DFT results

RPBE predicts that C solute at the 52.2° asymmetric Σ75 (3 4̄ 0)/(2 1̄1 10) boundary in NiAl (CsCl structure) (lowest arrangement found, 3.25 solute atoms per nm²) (remark: not checked against measurements; the solute changed the boundary's structure) has a mean energy change per solute atom on segregation from its lowest-energy site in bulk NiAl (negative if trapped) of -1.65 eV.